ScAl3O6 (Cm) by r2SCAN meta-GGA => mass density 3.59 g/cc, formation energy with respect to competing phases 60 meV atom⁻¹, cohesive energy (E_coh) 6.57 eV per atom
NiAs-type magnesium monosulfide by r2SCAN+rVV10 => E_form -1.7 eV per atom; vs measured: MgS (Fm-3m): formation enthalpy -346 kJ/mol (298.15 K)
Y5RhAu9 (I4) by r2SCAN meta-GGA => resistivity ρ at 300 K 17 uOhm cm
Hf2IrCuSn2 (P-4m2) by r2SCAN meta-GGA => mass density 11.54 g/cc, formation energy with respect to competing phases -99 meV atom⁻¹, cohesive energy (E_coh) 5.69 eV per atom